Calculated properties

hexagonal LaCoNi (P-6m2, hexagonal), neutral Co(i) center, 24-atom cell by r2SCAN meta-GGA (remark: doubtful: the average over energy may be far from the value at the Fermi level itself, and can even change the other way) => electronic density of states near the Fermi level (within about 0.4 eV) 0.810 states/eV per atom
hexagonal ZrZn3 (P6_3/mmc, hexagonal), W(Zr) center, 1 in 6 by HSE06 hybrid DFT => electronic density of states near the Fermi level (within about 0.4 eV) 0.314 states/eV per atom
TaNb12Sb3 (Pmmm), neutral Nb vacancy (site 1 of 5), 32-atom cell by HSE06 hybrid DFT => electronic density of states near the Fermi level (within about 0.4 eV) 0.647 states/eV per atom
NbFeB4 (P6/mmm) by MS0 => electronic density of states near the Fermi level (within about 0.4 eV) 0.326 states/eV per atom
tetragonal MnFeIr2Co2Ga2 (P-4m2, tetragonal) by r2SCAN meta-GGA => electronic density of states near the Fermi level (within about 0.4 eV) 0.414 states/eV per atom, spin polarization near the Fermi level 10.64 %, highest spin magnetic moment among all atomic sites 3.467 μ_B
tetragonal CaFeIrP2 (I-4m2, tetragonal), Sb(P) center, 1 in 10 by DFT (PBEsol) (remark: doubtful: it relaxed to a cell whose proportions differ from the given one's by over 8%) => electronic density of states near the Fermi level (within about 0.4 eV) 0.464 states/eV per atom
monoclinic Co2Ni2GeSi3 (Pm, monoclinic), Ir(Co) center (10-fold site), 1 in 8 by r2SCAN meta-GGA => electronic density of states near the Fermi level (within about 0.4 eV) 0.322 states/eV per atom
TiIrCuAl6 (P4mm) by rSCAN => electronic density of states near the Fermi level (within about 0.4 eV) 0.405 states/eV per atom
tetragonal ScZrRuGa (P4mm, tetragonal) by r2SCAN+SOC => electronic density of states near the Fermi level (within about 0.4 eV) 0.357 states/eV per atom
Ag3Br5 (C2/m) by r2SCAN meta-GGA => electronic density of states near the Fermi level (within about 0.4 eV) 0.416 states/eV per atom
tetragonal Fe4Co2PtNi (P4/mmm, tetragonal) by DFT (PBEsol) => electronic density of states near the Fermi level (within about 0.4 eV) 1.182 states/eV per atom, spin polarization near the Fermi level -25.56 %, highest spin magnetic moment among all atomic sites 2.619 μ_B
Cu2Al3 (P-3m1), Cd substituting for Cu, 1 in 12 by HSE06 hybrid DFT => electronic density of states near the Fermi level (within about 0.4 eV) 0.238 states/eV per atom